Simulation summary

| Formula | Space group | System | Functional | Remark | Result |
|---|---|---|---|---|---|
| gaseous SiF3(Me-amd) | - | name: (N,N'-dimethylacetamidinato)trifluorosilane | binary-encounter-Bethe (BEB) theory on G0W0 levels//ωB97X-D3(BJ) | not checked against measurements | electron-impact ionization rate coefficient (Maxwellian electrons, kT = 2 eV) 2.6e-16 m³/s; electron-impact ionization rate coefficient (Maxwellian electrons, kT = 3 eV) 2.3e-15 m³/s; electron-impact ionization rate coefficient (Maxwellian electrons, kT = 5 eV) 1.8e-14 m³/s; electron-impact ionization rate coefficient (Maxwellian electrons, kT = 10 eV) 1.1e-13 m³/s |
| Mo(CO)6 adsorbate on a tetragonal MoSi2(112) slab with Si termination and a pre-existing I adlayer of 4.8 atoms nm⁻² | - | 1.65 nm² surface supercell | rev-vdW-DF2 | this method missed its lab check on clean surfaces; an adsorbed state may be short-lived; it binds differently on the clean surface | change in adsorption energy from the clean surface (positive if weaker) 0.17 eV |
| hydroxylated α-Al2O3(0001) with 5.1 terminal and 5.1 bridging OH per nm² | - | reaction O-H* + Si2Cl6 → O-Si(SiCl3)Cl2* + HCl (first ligand exchange; SiCl3 = trichlorosilyl), 1.37 nm² surface cell | transition-state theory on HSE06-D3(BJ)//r²SCAN+rVV10 | r2SCAN+rVV10 missed its lab check on barriers; a higher saddle may lie on the way | log10 of the rate constant of crossing the barrier in s⁻¹ (from the adsorbed state, 400 °C) 10.6 |
| reconstructed clean β-Si3N4(0001) surface after replacement of 2.7 N atoms per nm² with 3 Br each | - | surface unit cell of 1.50 nm² | r²SCAN+rVV10 | a rebuilt layer, which a real surface needn't reach; from a provisional projection | mean ICOHP of the intact back bonds to N before the modification (surface Si bonded to 1 Br of the added atoms) -7.54 eV; mean ICOHP of the intact back bonds to N after the modification (surface Si bonded to 1 Br of the added atoms) -8.01 eV |
| amorphous In-Zn mixed oxide with a molar In-to-Zn ratio of 1:2 | - | O atom (bonded to 1 In and 3 Zn; 2.99 Å from the defect) at an O vacancy with one H 2.6 Å away (charge -1; as H on metal; the missing O was bonded to 2 In and 1 Zn; the metals nearest to the vacant site are Zn at 1.7 Å, In at 1.7 Å, In at 1.9 Å, In at 3.2 Å and Zn at 3.7 Å) | HSE06 on r²SCAN geometries | such values missed their lab check; a learned potential made the glass; metals trap two of the electrons, and in HSE06 such forms are almost never as stable as charge +1 | quadrupole coupling C_Q of ¹⁷O -2.44 MHz |
| Ti2CN | I41/amd | Li migration by the vacancy mechanism, an ordered alloy, on Ti's site, paired with a vacancy of Ti | r²SCAN | not checked against measurements; activation energies built on it missed their lab check | migration barrier (in all three dimensions) 3.71 eV; top of the highest hop in which the guest moves (above the lowest guest-vacancy pair) 1.79 eV |
| Si3N4 on the polar faces of GaN | - | N vacancy (charge +1; 6.0 Å into the GaN from the interface at the N face (000-1) of GaN; nearest its centre are Ga at 2.0 Å, Ga at 2.0 Å and Ga at 2.0 Å) in a stack | PBEsol on HSE06 geometries | atoms' shifts narrowly missed their lab check; one small model of the interface | initial-state Ga 2p binding-energy shift caused by the defect (mean over 4 atoms 2.0 Å from the defect's centre) 0.94 eV; initial-state N 1s binding-energy shift caused by the defect (mean over 2 atoms 3.1 Å from the defect's centre) 0.52 eV; initial-state N 1s binding-energy shift caused by the defect (mean over 10 atoms 3.2 Å from the defect's centre) 0.48 eV; initial-state Ga 2p binding-energy shift caused by the defect (one atom 3.2 Å from the defect's centre) 0.36 eV |
| hydroxylated monoclinic ZrO2(-111) surface (4.5 bridging OH/nm²) | - | C atom (in C12H29N3Ta; bonded to 3 H and C; one of 7 alike) of the adsorbed product of the step O-H* + Ta(NtBu)(NEt2)3 → O-Ta(NtBu)(NEt2)2* + HNEt2, adsorption density 0.75 nm⁻² | r²SCAN+rVV10 | the product may have lower forms | bond length C-H 1.09 Å; bond length C-C 1.53 Å; height above the adsorbate-free surface's top heavy atom 3.3 Å |
| amorphous GeSe | - | reaction Ge-Se + H2 → Ge-H + H-Se of one molecule with one Ge-Se bond, at one 2.38 Å bond picked as typical, with the attacked Ge bonded to 2 Se and 2 Ge, and the leaving Se to 2 Ge at an angle of 105° to the bond | r²SCAN+rVV10 | this method missed its lab check on reaction energies; a learned potential made the glass | free energy of reaction (each gas at 1 bar, 25 °C) 1.71 eV; free energy of reaction (each gas at 1 bar, 400 °C) 2.16 eV; free energy of reaction (each gas at 1 bar, 900 °C) 2.74 eV |
| oxygen vacancy near the GeO2/Ge(001) interface | - | 2-coordinated site (all Ge) in amorphous GeO2, 0.4 Å away from interface 1 | TASK | one site in one model; a metastable level in HSE06; the same calculation in HSE06 missed its lab check | transition level above valence band of Ge (-1/-2) 0.58 eV |
| ZnTe (zinc telluride) | - | substitutional nitrogen on the tellurium site, ground-state configuration in each charge state | r²SCAN | not checked against measurements | relaxation volume (charge -1, Fermi level at the valence band top) -48.6 Å³; relaxation volume (charge -1, Fermi level at the conduction band bottom) -64.8 Å³; slope of the formation energy with tensile biaxial strain in the (001) plane (charge -1, Fermi level at the valence band top) 138 meV/%; slope of the formation energy with tensile strain under uniaxial stress along [110] (charge -1, Fermi level at the valence band top) 69 meV/% |
| pristine bixbyite-type In2O3(111) | - | surface O atom (bonded to 3 In, and to Hf of the adsorbate; 0.2 Å below the adsorbate-free surface's top heavy atom; one of 3 alike) beside reacted HfCl4 (split into Cl3Hf (on In and O) and Cl (on In)), adsorption density 0.56 nm⁻² | PBEsol ΔSCF on r²SCAN+rVV10 geometries | its lab check passed, but had no case like this; other products may be lower | core-level O 1s binding energy (from the vacuum level of the adsorbate-free surface, calibrated to one measured line) 535.47 eV; core-level O 1s binding-energy shift (relative to the substrate's own line) 0.36 eV |